Computed values

ωB97M-V/SMD//B3LYP-D4 gives the H2PO4⁻-induced splitting of the Si–N bond of the water-solvated silicon nitride cluster Si(NH2)F2-N(SiH3)2 (3 additional explicit H₂O, etchant at 1 mol L⁻¹, associative reaction path) (remark: this method missed its lab check; in ωB97M-V/SMD it lies below a neighboring minimum, so is no barrier from that side) a Gibbs energy of the fourth transition state relative to the separated reactants (H transfer, 25 °C) of -36.1 kJ/mol.
ωB97M-V/SMD//B3LYP-D4 predicts that water-induced Si–O bond scission in aqueous SiF3-OSi(OH)3 (a molecular model of SiO2) (6 additional explicit water molecules, pure water, associative mechanism) (remark: this method missed its lab check; the vibrations don't confirm a saddle) has a Gibbs energy of the fourth transition state relative to the separated reactants (Si-O breaks, 25 °C) of 16.4 kJ/mol.
ωB97M-V/SMD//B3LYP-D4 predicts that the aqueous cleavage of the Si-Si bond of Si(OSiH3)2(SiH3)-SiH3 (a cluster model of silicon under its native oxide) by F⁻ (3 additional explicit H₂O, etchant at 1 mol L⁻¹, associative reaction path) (remark: this method missed its lab check; in ωB97M-V/SMD it lies below a neighboring minimum, so is no barrier from that side) has a Gibbs energy of the fourth transition state relative to the separated reactants (H transfer, 25 °C) of 48.7 kJ/mol.
r2SCAN-D4/SMD//B3LYP-D4 gives the reaction of H3PO4 with Zr(OH)3–OZr(OH)3 (model compound for ZrO2) that cleaves the Zr–O linkage in aqueous solution (1 further explicit water, etchant at 1 M, pathway in which the metal is attacked first by the new group) (remark: this method missed its lab check; includes the metal's uptake of water; the metal may hold too few waters; forms with a further bridge, which can be much lower, were left out) a Gibbs energy of the fourth transition state relative to the separated reactants (Zr-O breaks, 25 °C) of -63.0 kJ/mol and a Gibbs energy of the product complex relative to the separated reactants (25 °C) of -70.5 kJ/mol.
ωB97M-V/SMD//B3LYP-D4 gives the aqueous cleavage of the Si-O bond of SiF3-OAl(OH)3⁻ (a cluster model of a silicate of Al) by F⁻ (3 further explicit waters, etchant at 1 mol/L, associative path) (remark: this method missed its lab check; continuum solvation is poor at so high a charge; includes the metal's uptake of water; the metal may hold too few waters; forms with a further bridge, which can be much lower, were left out) a Gibbs energy of the fourth transition state relative to the separated reactants (Si-O breaks, 25 °C) of 38.1 kJ/mol and a Gibbs energy of the product complex relative to the separated reactants (25 °C) of 13.8 kJ/mol.
LC-ωPBE-D3(BJ)/SMD//B3LYP-D4 predicts that the aqueous cleavage of the Si-O bond of SiF-O at a corner of the prism Si6O9, on the edge between its two triangles, whose other corners bear H (a cluster model of SiO2) by HF2⁻ (3 additional explicit H₂O, etchant at 1 mol L⁻¹, associative reaction path) (remark: this method missed its lab check) has a Gibbs energy of the fourth transition state relative to the separated reactants (Si-O breaks, 25 °C) of 15.1 kJ/mol and a Gibbs energy of the product complex relative to the separated reactants (25 °C) of -12.7 kJ/mol.
LC-ωPBE-D3(BJ)/SMD//B3LYP-D4 gives the wet-etch step in which water cleaves the Ge-O bond of GeF3-OSi(OH)3 (cluster model of Ge silicate) (3 additional explicit water molecules, pure water, associative mechanism) (remark: this method missed its lab check; in ωB97M-V/SMD it lies below a neighboring minimum, so is no barrier from that side) a Gibbs energy of the fourth transition state relative to the separated reactants (H transfer, 25 °C) of -18.2 kJ/mol.
PBE0-D3(BJ)/SMD//B3LYP-D4 gives NH2O⁻-induced Si–Si bond breaking in water at a SiHF-Si edge position of the H-passivated Si10 cage mimicking Si(100) (3 additional explicit H₂O, etchant at 1 mol L⁻¹, associative reaction path) (remark: this method missed its lab check) a Gibbs energy of the fourth transition state relative to the separated reactants (H transfer, 25 °C) of -3.2 kJ/mol and a Gibbs energy of the product complex relative to the separated reactants (25 °C) of -86.6 kJ/mol.